Crystal & Symmetry & Case & Functional & Result \\
\hline
Fe2Ni(100) surface & C2/m & film 18.4 angstroms in thickness & DFT-PBEsol & work function φ 5.0 eV \\
fluorite-type cobalt disilicide & - & Sn_Si center, 1 out of 16 & DFT-r2SCAN & substitution energy 1.8 eV \\